elementary step RuCl2(CO)3* → RuCl(CO)3* + Cl* on the Al termination of RuAl(100) at 13.0 nm⁻² H precoverage, in-plane cell area 1.07 nm² by harmonic transition-state theory on r2SCAN+rVV10//rev-vdW-DF2 (remark: the same calculation in rev-vdW-DF2 missed its lab check on clean surfaces' barriers; the layer rearranges into a higher form than its reference, and a lower one may exist; any barrier to entering the layer is left out; may be too fast, as any rise to the separated fragments isn't counted) => log10 of the reactive sticking probability at 300 °C, assuming no blocking by the layer 0.0